Relaxed structures from a DFT study of S on C's site next to Sc on Si's site in SiC (P63mc); 4H polytype

They can include metastable forms, forms that only their symmetry keeps from distorting, and reference structures, such as a clean host or a free molecule. Many lattices were held, and may come from another functional. Learned potentials proposed many of the starting structures, and made any amorphous part.

A supercell with the defect (47 C, 1 S, 1 Sc and 47 Si atoms, charge +1), relaxed in r2SCAN:
96
Lattice="9.2337 5.3311 0 -9.2337 5.3311 0 0 5.3311 10.0772" pbc="T T T"
S -1.536 2.667 1.795
C 1.58 2.667 1.879
C -6.152 5.328 1.883
C 3.076 5.328 1.882
C 6.14 5.294 1.887
C -3.099 5.367 1.887
C 0.022 5.368 1.887
C -4.614 7.995 1.891
C -1.538 8.001 1.891
C 1.537 7.995 1.892
C 4.578 7.999 1.879
C 0.018 10.625 1.887
Si -4.624 4.445 2.523
Si 1.549 4.445 2.523
Si 4.595 4.418 2.523
Si -6.123 7.098 2.519
Si -3.082 7.143 2.535
Si 0.007 7.143 2.535
Si 3.048 7.098 2.519
Si 1.564 9.749 2.523
Si -1.537 9.762 2.538
Si 0.212 1.657 2.579
Si -1.538 4.683 2.584
Si 5.948 6.99 2.579
C 1.546 4.438 4.407
C -1.537 4.463 4.422
C -6.154 7.1 4.406
C -3.072 7.115 4.437
C -0.002 7.115 4.437
C 3.08 7.1 4.406
C 6.14 7.103 4.415
C -4.619 9.769 4.413
C -1.537 9.769 4.438
C 1.545 9.769 4.413
C 4.614 9.769 4.407
C 0.02 12.434 4.415
Si -3.099 5.334 5.042
Si 0.024 5.334 5.042
Si 3.08 5.33 5.042
Si -7.676 8.002 5.047
Si -4.628 7.994 5.035
Si 1.552 7.994 5.035
Si 4.601 8.002 5.047
Si 7.696 7.999 5.021
Si -3.084 10.657 5.043
Si 0.009 10.657 5.043
Si 3.078 10.661 5.042
Si -1.538 7.997 5.096
C 0.025 5.309 6.905
C -4.649 7.989 6.904
C 1.572 7.989 6.904
C 4.615 7.997 6.918
C 6.132 10.64 6.905
C -6.156 10.662 6.926
C -3.087 10.692 6.906
C 0.011 10.693 6.905
C 3.078 10.662 6.926
C -1.538 13.328 6.906
C 1.542 13.329 6.919
C -1.538 7.997 7.046
Si -1.539 6.093 7.533
Si -3.191 8.949 7.536
Si 0.114 8.95 7.535
Si -1.539 11.554 7.549
Si 1.542 6.22 7.554
Si -6.174 8.891 7.563
Si 3.095 8.891 7.563
Si 6.148 8.868 7.556
Si -4.631 11.566 7.561
Si 1.553 11.567 7.562
Si 4.613 11.551 7.554
Si 0.007 14.2 7.557
C -1.538 5.932 9.376
C 1.528 6.226 9.448
Sc -1.538 7.997 9.412
C 6.14 8.838 9.449
C -3.325 9.031 9.379
C 0.25 9.032 9.377
C -1.538 11.546 9.445
C 4.627 11.556 9.448
C 0.015 14.171 9.45
C -6.204 8.896 9.453
C 3.126 8.895 9.453
C -4.649 11.589 9.452
C 1.573 11.591 9.452
Si -4.667 8.014 10.051
Si 1.591 8.014 10.05
Si 4.619 7.997 10.072
Si 6.146 10.608 10.052
Si -6.161 10.666 10.063
Si -3.117 10.701 10.053
Si 0.042 10.703 10.053
Si 3.086 10.666 10.062
Si -1.538 13.322 10.065
Si 1.538 13.329 10.072
Si 0.011 15.94 10.052

A supercell with the defect (47 C, 1 S, 1 Sc and 47 Si atoms, charge +1), relaxed in HSE06:
96
Lattice="9.2337 5.3311 0 -9.2337 5.3311 0 0 5.3311 10.0772" pbc="T T T"
S -1.536 2.667 1.799
C 1.58 2.668 1.878
C -6.153 5.328 1.883
C 3.076 5.328 1.882
C 6.14 5.294 1.887
C -3.099 5.367 1.887
C 0.023 5.368 1.887
C -4.614 7.995 1.892
C -1.538 8.001 1.892
C 1.537 7.995 1.892
C 4.577 7.999 1.878
C 0.017 10.624 1.887
Si -4.624 4.445 2.523
Si 1.549 4.445 2.523
Si 4.595 4.418 2.522
Si -6.123 7.098 2.519
Si -3.082 7.143 2.535
Si 0.007 7.143 2.535
Si 3.048 7.098 2.518
Si 1.564 9.748 2.523
Si -1.537 9.761 2.539
Si 0.214 1.657 2.58
Si -1.538 4.685 2.585
Si 5.946 6.989 2.58
C 1.546 4.438 4.407
C -1.537 4.463 4.422
C -6.154 7.1 4.406
C -3.072 7.115 4.437
C -0.003 7.115 4.437
C 3.08 7.1 4.405
C 6.14 7.103 4.415
C -4.619 9.769 4.413
C -1.537 9.769 4.439
C 1.545 9.769 4.413
C 4.614 9.769 4.407
C 0.02 12.434 4.416
Si -3.099 5.334 5.042
Si 0.024 5.334 5.042
Si 3.08 5.33 5.042
Si -7.676 8.002 5.047
Si -4.628 7.994 5.034
Si 1.553 7.994 5.034
Si 4.601 8.001 5.047
Si 7.696 7.999 5.021
Si -3.084 10.657 5.043
Si 0.009 10.657 5.043
Si 3.078 10.661 5.042
Si -1.538 7.997 5.097
C 0.025 5.309 6.905
C -4.649 7.989 6.904
C 1.572 7.989 6.903
C 4.615 7.997 6.919
C 6.131 10.64 6.905
C -6.155 10.662 6.926
C -3.087 10.693 6.906
C 0.01 10.693 6.905
C 3.078 10.662 6.926
C -1.539 13.328 6.906
C 1.542 13.329 6.919
C -1.539 7.997 7.047
Si -1.539 6.092 7.532
Si -3.191 8.95 7.535
Si 0.114 8.95 7.535
Si -1.539 11.555 7.549
Si 1.543 6.22 7.554
Si -6.174 8.891 7.563
Si 3.095 8.891 7.563
Si 6.148 8.868 7.556
Si -4.631 11.566 7.562
Si 1.552 11.567 7.562
Si 4.613 11.551 7.555
Si 0.007 14.2 7.557
C -1.538 5.933 9.375
C 1.529 6.226 9.448
Sc -1.538 7.997 9.412
C 6.14 8.838 9.45
C -3.325 9.031 9.378
C 0.25 9.032 9.377
C -1.538 11.547 9.445
C 4.627 11.556 9.448
C 0.015 14.171 9.45
C -6.204 8.896 9.453
C 3.127 8.896 9.453
C -4.649 11.589 9.452
C 1.573 11.592 9.452
Si 1.593 8.014 10.05
Si -4.668 8.014 10.05
Si 4.619 7.997 10.072
Si 6.145 10.607 10.052
Si -6.161 10.666 10.062
Si -3.117 10.703 10.053
Si 0.042 10.704 10.052
Si 3.086 10.666 10.061
Si -1.538 13.322 10.065
Si 1.538 13.329 10.072
Si 0.012 15.939 10.052

A supercell with the defect (47 C, 1 S, 1 Sc and 47 Si atoms, charge +1), relaxed in PBEsol:
96
Lattice="9.2337 5.3311 0 -9.2337 5.3311 0 0 5.3311 10.0772" pbc="T T T"
S -1.536 2.667 1.764
C 1.581 2.669 1.878
C -6.153 5.328 1.882
C 3.077 5.328 1.882
C 6.142 5.293 1.887
C -3.101 5.367 1.887
C 0.024 5.368 1.887
C -4.614 7.995 1.892
C -1.538 8 1.891
C 1.537 7.995 1.893
C 4.577 8.001 1.877
C 0.016 10.623 1.887
Si -4.624 4.445 2.522
Si 1.55 4.445 2.522
Si 4.595 4.419 2.524
Si -6.124 7.097 2.52
Si -3.081 7.142 2.537
Si 0.006 7.142 2.537
Si 3.05 7.097 2.519
Si 1.564 9.75 2.524
Si -1.537 9.761 2.539
Si 0.209 1.66 2.577
Si -1.538 4.679 2.582
Si 5.951 6.992 2.577
C 1.547 4.438 4.407
C -1.537 4.46 4.422
C -6.155 7.1 4.406
C -3.071 7.115 4.438
C -0.003 7.115 4.438
C 3.081 7.099 4.406
C 6.143 7.105 4.415
C -4.618 9.77 4.413
C -1.537 9.768 4.439
C 1.545 9.77 4.413
C 4.613 9.769 4.407
C 0.017 12.436 4.415
Si -3.099 5.333 5.041
Si 0.024 5.333 5.041
Si 3.081 5.33 5.043
Si -7.677 8.002 5.047
Si -4.628 7.994 5.034
Si 1.553 7.993 5.033
Si 4.602 8.002 5.047
Si 7.696 7.999 5.021
Si -3.083 10.658 5.042
Si 0.008 10.658 5.042
Si 3.078 10.661 5.043
Si -1.538 7.997 5.099
C 0.026 5.309 6.905
C -4.65 7.988 6.905
C 1.573 7.987 6.904
C 4.615 7.997 6.919
C 6.13 10.639 6.905
C -6.155 10.661 6.927
C -3.086 10.694 6.907
C 0.009 10.695 6.906
C 3.077 10.662 6.927
C -1.539 13.329 6.907
C 1.541 13.329 6.92
C -1.539 7.997 7.049
Si -1.54 6.092 7.53
Si -3.191 8.95 7.534
Si 0.114 8.95 7.533
Si 1.543 6.22 7.556
Si -6.174 8.891 7.565
Si 3.094 8.891 7.565
Si 6.148 8.869 7.558
Si -4.631 11.566 7.563
Si -1.539 11.556 7.551
Si 1.552 11.567 7.563
Si 4.612 11.551 7.556
Si 0.006 14.2 7.559
C -1.538 5.936 9.38
C 1.53 6.225 9.449
Sc -1.538 7.997 9.382
C -3.321 9.029 9.384
C 0.246 9.031 9.381
C -1.538 11.549 9.446
C 4.626 11.555 9.449
C 6.14 8.838 9.45
C -6.203 8.896 9.454
C 3.125 8.895 9.454
C -4.649 11.588 9.453
C 1.573 11.591 9.453
C 0.015 14.172 9.45
Si 1.592 8.011 10.052
Si 4.618 7.997 10.074
Si 6.143 10.609 10.055
Si -6.16 10.665 10.063
Si -3.114 10.704 10.056
Si 0.039 10.706 10.055
Si 3.085 10.665 10.062
Si -1.538 13.324 10.066
Si 1.538 13.329 10.074
Si 4.567 13.342 10.053
Si 0.015 15.94 10.055

A supercell with the defect (47 C, 1 S, 1 Sc and 47 Si atoms, charge +1), relaxed in RPBE:
96
Lattice="9.2337 5.3311 0 -9.2337 5.3311 0 0 5.3311 10.0772" pbc="T T T"
S -1.536 2.667 1.785
C 1.58 2.669 1.877
C -6.153 5.328 1.882
C 3.077 5.328 1.881
C 6.142 5.293 1.886
C -3.101 5.367 1.886
C 0.024 5.368 1.886
C -4.614 7.995 1.892
C -1.538 8 1.891
C 1.537 7.995 1.893
C 4.577 8.001 1.877
C 0.016 10.623 1.886
Si -4.625 4.445 2.523
Si 1.55 4.445 2.522
Si 4.595 4.419 2.524
Si -6.124 7.097 2.519
Si -3.081 7.142 2.537
Si 0.006 7.142 2.536
Si 3.05 7.097 2.519
Si 1.564 9.749 2.524
Si -1.537 9.761 2.539
Si 0.213 1.657 2.58
Si -1.538 4.684 2.585
Si 5.947 6.99 2.58
C 1.546 4.438 4.406
C -1.537 4.461 4.424
C -6.155 7.1 4.405
C -3.071 7.115 4.438
C -0.003 7.115 4.437
C 3.081 7.099 4.405
C 6.142 7.105 4.416
C -4.618 9.77 4.413
C -1.537 9.768 4.438
C 1.545 9.77 4.413
C 4.613 9.769 4.406
C 0.018 12.436 4.416
Si -3.1 5.334 5.041
Si 0.024 5.334 5.041
Si 3.081 5.33 5.043
Si -7.676 8.002 5.047
Si -4.628 7.994 5.033
Si 1.553 7.993 5.033
Si 4.601 8.002 5.047
Si 7.696 7.999 5.022
Si -3.083 10.658 5.042
Si 0.008 10.658 5.042
Si 3.078 10.661 5.043
Si -1.538 7.997 5.098
C 0.027 5.309 6.905
C -4.65 7.987 6.904
C 1.573 7.987 6.903
C 4.615 7.997 6.919
C 6.13 10.64 6.905
C -6.155 10.661 6.927
C -3.086 10.694 6.906
C 0.009 10.695 6.905
C 3.077 10.662 6.927
C -1.539 13.329 6.907
C 1.541 13.329 6.92
C -1.539 7.997 7.045
Si -1.539 6.094 7.529
Si -3.19 8.949 7.533
Si 0.113 8.95 7.532
Si 1.543 6.22 7.555
Si -6.173 8.891 7.564
Si 3.094 8.891 7.564
Si 6.148 8.869 7.558
Si -4.63 11.566 7.563
Si -1.539 11.556 7.551
Si 1.552 11.566 7.563
Si 4.612 11.551 7.556
Si 0.006 14.2 7.558
C -1.538 5.932 9.377
C 1.528 6.226 9.449
Sc -1.538 7.997 9.402
C 6.14 8.837 9.45
C -3.325 9.031 9.381
C 0.25 9.033 9.379
C -1.538 11.547 9.446
C 4.627 11.556 9.448
C 0.015 14.17 9.45
C -6.204 8.897 9.453
C 3.127 8.896 9.453
C -4.65 11.589 9.452
C 1.574 11.592 9.452
Si -4.668 8.012 10.052
Si 1.593 8.012 10.051
Si 4.619 7.997 10.073
Si 6.143 10.607 10.053
Si -6.161 10.666 10.062
Si -3.115 10.704 10.054
Si 0.041 10.706 10.054
Si 3.086 10.666 10.061
Si -1.538 13.323 10.066
Si 1.538 13.329 10.074
Si 0.014 15.939 10.054
